Ge-doped ZnO (P63mc, 6.25% of Zn sites substituted, 2.6×10²¹ cm⁻³), ordered doping, neutral 3m-symmetry centers, lattice parameters constrained to those of the undoped r2SCAN crystal
functional: DFT-r2SCAN
remark: not checked against measurements
mean Ge nearest-neighbour bond length: 2.135 Å
minimum nearest-neighbour distance of Ge: 1.978 Å
maximum nearest-neighbor (NN) distance d_max of Ge: 2.607 Å
shift of Ge away from its nominal lattice site: 0.11 Å
mean bond distance between the atom to be replaced and its first neighbours in the perfect host crystal: 1.973 Å